formula	symmetry	method	result
Li3LaCe2S6	C2/m	r2SCAN	S 3p electron count per atom (filled states) 4.8; band center ε_3p − E_VBM of occupied S states -3.24 eV
Tl3In2Br6	C2/m	r2SCAN+rVV10	electric field gradient Vzz at In -8.88 ×10²¹ V/m²; In quadrupolar asymmetry parameter ηQ 0.28; In quadrupolar coupling magnitude 166 MHz; highest nuclear quadrupole resonance frequency of indium 27.4 MHz